| Compound | Case | Functional | Remark | Fermi contact term for ⁶⁹Ga [MHz] | Dipolar hyperfine coupling T(⁶⁹Ga) (A∥ = A_iso + 2T) [MHz] |
|---|---|---|---|---|---|
| wurtzite GaN | Ir on the Ga site, charge +1, spin 1/2, about Cs symmetry, nucleus: Ga with 4 N at 1.93 to 1.94 Å, 3.26 Å from the atom with the most spin, mean of 2 alike | r2SCAN on HSE06 geometries | the isotropic part lacks core polarization; in a test radical the isotropic part was over 25% off the all-electron value | 23.9 | 3.86 |